Computed values

## CuBeGaSe3 in Cm
DFT (r2SCAN) results
rms displacement along one axis (Se, 0 K): 4.1 pm
rms displacement along one axis (Se, 300 K): 8.7 pm

## α-Ga4GeO8
DFT (r2SCAN) results
rms displacement along one axis (O, 0 K): 5.2 pm
rms displacement along one axis (O, 300 K): 7.4 pm
rms displacement along one axis (Ga, 0 K): 3.5 pm
rms displacement along one axis (Ga, 300 K): 6.3 pm
rms displacement along one axis (Ge, 0 K): 3.3 pm
rms displacement along one axis (Ge, 300 K): 5.9 pm

## MgZnTeSe in R3m
DFT (r2SCAN) results
rms displacement along one axis (Te, 0 K): 4.0 pm
rms displacement along one axis (Te, 300 K): 11.2 pm

## nowackiite (Cu6Zn3As4S12)
DFT (r2SCAN) results
rms displacement along one axis (As, 0 K): 4.4 pm
rms displacement along one axis (As, 300 K): 9.9 pm

## MgCdSn2As4 in I-4
DFT (r2SCAN) results
rms displacement along one axis (Sn, 0 K): 3.9 pm
rms displacement along one axis (Sn, 300 K): 10.4 pm

## 2H-WS2 in P63/mmc
DFT (r2SCAN) results
rms displacement along one axis (S, 0 K): 4.3 pm
rms displacement along one axis (S, 300 K): 7.1 pm
rms displacement along one axis (W, 0 K): 2.7 pm
rms displacement along one axis (W, 300 K): 6.0 pm

## zinc-blende GaP in F-43m
DFT (r2SCAN) results
rms displacement along one axis (P, 0 K): 4.6 pm
rms displacement along one axis (P, 300 K): 7.9 pm
rms displacement along one axis (Ga, 0 K): 4.2 pm
rms displacement along one axis (Ga, 300 K): 8.4 pm

## Cu3GaAl2Se6 in C2
DFT (r2SCAN) results
rms displacement along one axis (Al, 0 K): 5.2 pm
rms displacement along one axis (Al, 300 K): 9.6 pm
rms displacement along one axis (Cu, 0 K): 5.4 pm
rms displacement along one axis (Cu, 300 K): 12.9 pm
rms displacement along one axis (Ga, 0 K): 4.4 pm
rms displacement along one axis (Ga, 300 K): 9.8 pm

## 2-MnP4
DFT (r2SCAN) results
rms displacement along one axis (P, 0 K): 4.2 pm
rms displacement along one axis (P, 300 K): 5.9 pm
rms displacement along one axis (Mn, 0 K): 3.4 pm
rms displacement along one axis (Mn, 300 K): 4.9 pm

## Ag2CdSnSe2S2 in C2
DFT (r2SCAN) results
rms displacement along one axis (Cd, 0 K): 5.0 pm
rms displacement along one axis (Cd, 300 K): 16.0 pm
rms displacement along one axis (Sn, 0 K): 4.1 pm
rms displacement along one axis (Sn, 300 K): 12.3 pm

## pyrochlore Sc2Si2O7 in Fd-3m
DFT (r2SCAN) results
rms displacement along one axis (O, 0 K): 4.8 pm
rms displacement along one axis (O, 300 K): 5.9 pm
rms displacement along one axis (Si, 0 K): 3.7 pm
rms displacement along one axis (Si, 300 K): 4.8 pm
rms displacement along one axis (Sc, 0 K): 4.7 pm
rms displacement along one axis (Sc, 300 K): 9.0 pm

## Zn4Se3S in P-43m
DFT (r2SCAN) results
rms displacement along one axis (S, 0 K): 5.0 pm
rms displacement along one axis (S, 300 K): 9.2 pm
rms displacement along one axis (Zn, 0 K): 4.8 pm
rms displacement along one axis (Zn, 300 K): 10.9 pm
rms displacement along one axis (Se, 0 K): 4.1 pm
rms displacement along one axis (Se, 300 K): 9.3 pm

## Li4Ta3NbO12 in R3
DFT (r2SCAN) results
rms displacement along one axis (Ta, 0 K): 2.7 pm
rms displacement along one axis (Ta, 300 K): 5.6 pm

## CaWO4 in I41/a
DFT (r2SCAN) results
rms displacement along one axis (O, 0 K): 5.9 pm
rms displacement along one axis (O, 300 K): 9.8 pm
rms displacement along one axis (Ca, 0 K): 4.8 pm
rms displacement along one axis (Ca, 300 K): 8.4 pm
rms displacement along one axis (W, 0 K): 3.1 pm
rms displacement along one axis (W, 300 K): 7.8 pm

## MgAl2GeN4 in I-42m
DFT (r2SCAN) results
rms displacement along one axis (Ge, 0 K): 3.2 pm
rms displacement along one axis (Ge, 300 K): 5.2 pm

## Sr6YAl(BO3)6 in R-3
DFT (r2SCAN) results
rms displacement along one axis (B, 0 K): 5.2 pm
rms displacement along one axis (B, 300 K): 7.5 pm
rms displacement along one axis (O, 0 K): 5.8 pm
rms displacement along one axis (O, 300 K): 8.9 pm
rms displacement along one axis (Al, 0 K): 4.4 pm
rms displacement along one axis (Al, 300 K): 6.7 pm

## SrCaZnAs2 in Cmc21
DFT (r2SCAN) results
rms displacement along one axis (Sr, 0 K): 4.6 pm
rms displacement along one axis (Sr, 300 K): 11.0 pm

## ZnAlPS in R3m
DFT (r2SCAN) results
rms displacement along one axis (Al, 0 K): 5.1 pm
rms displacement along one axis (Al, 300 K): 8.7 pm
rms displacement along one axis (P, 0 K): 4.8 pm
rms displacement along one axis (P, 300 K): 8.4 pm
rms displacement along one axis (S, 0 K): 4.9 pm
rms displacement along one axis (S, 300 K): 8.8 pm

## Ag2HgGeTeS3 in Cm
DFT (r2SCAN) results
rms displacement along one axis (Te, 0 K): 4.3 pm
rms displacement along one axis (Te, 300 K): 14.4 pm
rms displacement along one axis (Hg, 0 K): 4.9 pm
rms displacement along one axis (Hg, 300 K): 19.0 pm

## orthorhombic Ca3AsN
DFT (r2SCAN) results
rms displacement along one axis (N, 0 K): 5.7 pm
rms displacement along one axis (N, 300 K): 8.0 pm
rms displacement along one axis (Ca, 0 K): 5.4 pm
rms displacement along one axis (Ca, 300 K): 11.2 pm
rms displacement along one axis (As, 0 K): 4.7 pm
rms displacement along one axis (As, 300 K): 10.4 pm

## ZnIr2S4 in Fd-3m
DFT (r2SCAN) results
rms displacement along one axis (S, 0 K): 4.3 pm
rms displacement along one axis (S, 300 K): 6.8 pm
rms displacement along one axis (Zn, 0 K): 4.5 pm
rms displacement along one axis (Zn, 300 K): 9.0 pm
rms displacement along one axis (Ir, 0 K): 2.6 pm
rms displacement along one axis (Ir, 300 K): 5.8 pm

## CuGaTeSe in Cc
DFT (r2SCAN) results
rms displacement along one axis (Cu, 0 K): 5.2 pm
rms displacement along one axis (Cu, 300 K): 12.4 pm
rms displacement along one axis (Ga, 0 K): 4.4 pm
rms displacement along one axis (Ga, 300 K): 10.2 pm
rms displacement along one axis (Se, 0 K): 4.2 pm
rms displacement along one axis (Se, 300 K): 9.7 pm

## MgWO4 in P2/c
DFT (r2SCAN) results
rms displacement along one axis (O, 0 K): 5.6 pm
rms displacement along one axis (O, 300 K): 8.6 pm
rms displacement along one axis (Mg, 0 K): 4.9 pm
rms displacement along one axis (Mg, 300 K): 7.6 pm
rms displacement along one axis (W, 0 K): 2.7 pm
rms displacement along one axis (W, 300 K): 6.2 pm

## zinc-blende MgSe
DFT (r2SCAN) results
rms displacement along one axis (Mg, 0 K): 6.1 pm
rms displacement along one axis (Mg, 300 K): 12.8 pm
rms displacement along one axis (Se, 0 K): 4.7 pm
rms displacement along one axis (Se, 300 K): 12.0 pm

## InSbS3 in Pnma
DFT (r2SCAN) results
rms displacement along one axis (S, 0 K): 5.3 pm
rms displacement along one axis (S, 300 K): 10.9 pm
rms displacement along one axis (In, 0 K): 4.2 pm
rms displacement along one axis (In, 300 K): 11.1 pm
rms displacement along one axis (Sb, 0 K): 4.4 pm
rms displacement along one axis (Sb, 300 K): 12.7 pm

## BaTi4O9 in Pmmn
DFT (r2SCAN) results
rms displacement along one axis (O, 0 K): 5.8 pm
rms displacement along one axis (O, 300 K): 9.0 pm
rms displacement along one axis (Ti, 0 K): 3.9 pm
rms displacement along one axis (Ti, 300 K): 7.0 pm
rms displacement along one axis (Ba, 0 K): 4.5 pm
rms displacement along one axis (Ba, 300 K): 12.5 pm

## Mg6TiO8 in Fm-3m
DFT (r2SCAN) results
rms displacement along one axis (O, 0 K): 5.1 pm
rms displacement along one axis (O, 300 K): 6.4 pm
rms displacement along one axis (Mg, 0 K): 4.9 pm
rms displacement along one axis (Mg, 300 K): 6.8 pm
rms displacement along one axis (Ti, 0 K): 3.7 pm
rms displacement along one axis (Ti, 300 K): 5.6 pm

## chalcopyrite CuBS2
DFT (r2SCAN) results
rms displacement along one axis (B, 0 K): 5.7 pm
rms displacement along one axis (B, 300 K): 7.5 pm
rms displacement along one axis (S, 0 K): 4.4 pm
rms displacement along one axis (S, 300 K): 6.8 pm
rms displacement along one axis (Cu, 0 K): 4.7 pm
rms displacement along one axis (Cu, 300 K): 9.4 pm

## BaCuSi2P3 in P21/m
DFT (r2SCAN) results
rms displacement along one axis (Ba, 0 K): 4.4 pm
rms displacement along one axis (Ba, 300 K): 12.2 pm

## MgZnSe2 in P-4m2
DFT (r2SCAN) results
rms displacement along one axis (Mg, 0 K): 5.9 pm
rms displacement along one axis (Mg, 300 K): 11.8 pm
rms displacement along one axis (Zn, 0 K): 5.0 pm
rms displacement along one axis (Zn, 300 K): 12.0 pm
rms displacement along one axis (Se, 0 K): 4.4 pm
rms displacement along one axis (Se, 300 K): 10.6 pm

## Mo2SeS3 in P3m1
DFT (r2SCAN) results
rms displacement along one axis (S, 0 K): 4.5 pm
rms displacement along one axis (S, 300 K): 7.4 pm
rms displacement along one axis (Se, 0 K): 3.6 pm
rms displacement along one axis (Se, 300 K): 7.3 pm
rms displacement along one axis (Mo, 0 K): 3.1 pm
rms displacement along one axis (Mo, 300 K): 6.4 pm

## MgCdTe2 in Pmn21
DFT (r2SCAN) results
rms displacement along one axis (Mg, 0 K): 6.4 pm
rms displacement along one axis (Mg, 300 K): 14.7 pm
rms displacement along one axis (Cd, 0 K): 4.9 pm
rms displacement along one axis (Cd, 300 K): 15.8 pm
rms displacement along one axis (Te, 0 K): 4.4 pm
rms displacement along one axis (Te, 300 K): 13.6 pm